Simulation summary

Task: estimate the r2SCAN+rVV10 result for Rb2LiNpS4 [P2/m].
Answer: first-neighbor distance r(Np–S) 2.50 angstrom, first-neighbor distance r(Li–S) 2.67 angstrom and first-neighbor distance r(Rb–S) 3.22 angstrom

Q: What does r²SCAN give for RaAg6Se4 [I4/mmm]?
A: The R at λ = 450 nm is 27 %, the R at λ = 550 nm is 31 %, the R at λ = 633 nm is 31 % and the R at λ = 650 nm is 31 %.

Q: What does r²SCAN give for ScTiFeSi2 [C2/m]?
A: The mean Bader charge on scandium atoms is 1.54 e, the mean Bader charge on titanium atoms is 1.26 e, the mean Bader charge on iron atoms is -0.69 e and the mean Bader charge on silicon atoms is -1.05 e.

Q: What does r²SCAN give for CaHg2TeO6 [R-3]?
A: The electron effective mass mn* (density of states) is 0.33 m_e, the 300 K effective density of conduction-band states NC is 4.7e+18 per cm³, the ΔE to next CB is 2.10 eV, the mh* is 2.4 m_e, the density of states effective mass of holes is 3.9 m_e and the effective density of states in the valence band at 300 K is 1.9e+20 per cm³.